Simulation summary

With r2SCAN+rVV10, we obtain for trigonal SrPb2MgNb2O9 (space group P-3m1) an E_form of -2.66 eV atom⁻¹.
Calculations on monoclinic ordered Sn0.5Ge0.5C (space group Cm) with PET-OMAD-S+D3(BJ) (machine-learned potential) yield an E_form of 0.54 eV atom⁻¹.
Calculations on trigonal Co4Cu3 (space group P3m1) with DFT (PBEsol) yield an E_form of 0.08 eV atom⁻¹.
With DFT (PBEsol), we obtain for In2GaP3 (space group Imm2) an E_form of -0.26 eV atom⁻¹.
Calculations on trigonal NbSn2S6 (space group P-3m1) with vdW-DF-cx yield an E_form of -0.74 eV atom⁻¹.
With DFT-LDA, we obtain for Ni6In2BiSb (space group Pmm2) (remark: doubtful: it includes the strain energy of another functional's geometry) an E_form of 0.03 eV atom⁻¹.
With SevenNet-0 (machine-learned potential), we obtain for cubic Li4Ag8ZnGa3 (space group Pm-3m) an E_form of -0.23 eV atom⁻¹.
Calculations on RbAuIBr2 (space group P-1) with DFT (PBEsol) yield an E_form of -0.94 eV atom⁻¹.